PET-OMat-S (machine-learned potential) gives Y₃Ir₂AgIn₃ (P6̄2m) a volume per atom of 22 Å³ per atom. PBEsol+DMFT predicts that MgRh₂NiN (P4/mmm) has a largest long-lived d-shell local moment in the paramagnetic state of 0.132 μB and a largest equal-time local magnetic moment of any d shell of 1.197 μB. hybrid DFT (HSE06) gives the Au₃InSb₂ (100) surface (I4/mmm) (7.9 Å thin film) (remark: doubtful) an electronic density of states near the Fermi level (within about 0.2 eV) of 0.454 states/eV per atom. hybrid DFT (HSE06) predicts that a neutral vacancy on the indium sublattice (5-fold site) in a sheet of BiIn₃Te₆ (40 atoms per supercell) (remark: doubtful: the cells may differ in a second way, such as a distortion that only some of them made, so their differences needn't come from the stated change) has a calculated maximum bandgap in the neighbourhood of the Fermi energy of 0.981 eV. r2SCAN+D4+SOC gives indium replacing silver in CaAg₂Zn₂ (I4/mmm) (substitution level 1/10) a ΔE_sub of -0.3 eV. rVV10 gives a sheet of SiP (R3m) (1 layer) an average electron effective mass of 0.26 m₀. r2SCAN+rVV10 gives TaMoS3Se (P3m1) an electronic density of states near the Fermi level (within about 0.4 eV) of 0.341 states/eV per atom. MS-PBEl gives Ga substituting for Zn in Rb2ZnAsH (P21/m) (1 in 6) a total spin magnetic moment of the cell of 0.999 μB and a max. atomic spin moment ms of 0.190 μB. hybrid DFT (HSE06) gives the BeZn₃S₄ (100) surface (I4̄2m) (7.8 Å thin film) a conduction band minimum below the vacuum level of 4.9 eV. PET-OMAD-S (machine-learned potential) gives the FePSe (001) surface (P2₁/c) (10.6 Å thin film) a surface energy of 0.8 J m⁻². DFT (PBEsol) predicts that AgCuIn₄ (Cccm) has an electronic density of states near the Fermi level (within about 0.4 eV) of 0.351 states/eV per atom. r2SCAN-L predicts that In₂Ga₄Te₃SSe₂ (Cm) has an average electron effective mass of 0.30 m₀. OFR2 predicts that MoSiC₂ (P1) has an electronic density of states near the Fermi level (within about 0.4 eV) of 0.375 states/eV per atom. DFT (r2SCAN) predicts that wurtz-stannite Ag₂CdSiS₄ has a directionally averaged hole effective mass (harmonic mean) of 0.910 m₀ and a median optical transition energy of 6.207 eV. DFT (r2SCAN) predicts that selenium replacing oxygen in rutile VO₂ (substitution level 1/16) has an electronic density of states near the Fermi level (within about 0.4 eV) of 0.199 states/eV per atom, a total spin magnetic moment of the cell of 8 μB and a max. atomic spin moment ms of 1.138 μB. AM05 gives the ScAgF₄ (110) surface (P2₁/c) (9.7 Å thin film) a calculated E_gap of 2.4 eV. DFT (LDA) predicts that an ultrathin sheet of Hf₃TiS₄Se₄ (Pm) (1 ML) (remark: doubtful: it includes the strain energy of another functional's geometry) has a formation energy of -1.5 eV atom⁻¹. DFT (PBEsol) gives GaB₂P₃ (Imm2) a directionally averaged hole effective mass (harmonic mean) of 0.276 m₀, a polycrystalline shear modulus in the Voigt-Reuss-Hill approximation of 104.1 GPa, a Young's modulus E in the Hill approximation of 247.6 GPa, an isotropic Poisson ratio (VRH) of 0.190 and a Vickers hardness (empirical model) of 15.71 GPa. r2SCAN+rVV10 gives a neutral tin-on-hafnium antisite defect (site 1 of 4) in Hf₄SnSe₉Te (Cm) (30-atom simulation cell, with respect to the elemental phases) (remark: doubtful: it includes the strain energy of another functional's geometry) a ΔEf of 3.7 eV. optPBE-vdW gives BaAcO₂I (I4mm) a volume per atom of 28 Å³ per atom. r2SCAN-L predicts that Hf2CSe (P63/mmc) (remark: doubtful: it includes the strain energy of another functional's geometry) has a formation energy of -1.3 eV atom⁻¹. hybrid DFT (HSE06) predicts that Ni3AgCu4 (Pmm2) (remark: doubtful) has a volume per atom of 13 Å³ per atom. TM gives zirconium replacing palladium in PdAl (P2₁3) (substitution level 1/16) an electronic density of states near the Fermi level (within about 0.4 eV) of 0.279 states/eV per atom. MACE-MPA-0 (machine-learned potential) predicts that Cu₂CdSiS₂Se₂ (Fmm2) has a polycrystalline shear modulus in the Voigt-Reuss-Hill approximation of 22.73 GPa, a Young's modulus E in the Hill approximation of 60.79 GPa, an isotropic Poisson ratio (VRH) of 0.337, a vL (polycrystal) of 4.413 km/s, a transverse acoustic velocity vT in polycrystalline form of 2.187 km/s and an elastic Debye temperature θD of 263.3 K. optB86b-vdW gives the HgTl (110) surface (Pm3̄m) (13.3 Å thin film) a calculated E_gap of 0.0 eV. PET-OMat-S (machine-learned potential) predicts that Ti₂CoIrGe₂ (Pmc2₁) has a volume per atom of 15 Å³ per atom. vdW-DF gives a neutral tungsten-on-molybdenum antisite defect in W₂MoN₃ (P6̄m2) (24-atom simulation cell, with respect to the elemental phases) (remark: doubtful: it includes the strain energy of another functional's geometry) a ΔEf of 0.6 eV. PET-OMAD-S (machine-learned potential) gives In₃Au (Fm3̄m) a formation energy of 0.0 eV atom⁻¹. optB88-vdW gives the (001) surface of Ca4IrCu (C2/c) (10.6 Å film) (remark: doubtful: it includes the strain energy of another functional's geometry) a surface energy of 0.8 J m⁻². rVV10 predicts that cobalt replacing gold (6-fold site) in Au₂BrI (Cmme) (substitution level 1/16) has a total spin magnetic moment of the cell of 2 μB and a max. atomic spin moment ms of 1.886 μB. DFT (PBEsol) predicts that platinum replacing palladium (site 1 of 3) in Pd₄NiCuSn₂ (Pmmm) (6.25% Pt doping) has an electronic density of states near the Fermi level (within about 0.4 eV) of 0.385 states/eV per atom. hybrid DFT (HSE06) predicts that a neutral vacancy on the tellurium sublattice (5-fold site) in Pd₂SnTe₃Se₃ (Cm) (27-atom simulation cell, with respect to the elemental phases) (remark: doubtful: it includes the strain energy of another functional's geometry) has a ΔEf of 0.1 eV.